NiPd3 (P63/mmc) / PBEsol / shear modulus: 50 GPa / Young modulus: 138 GPa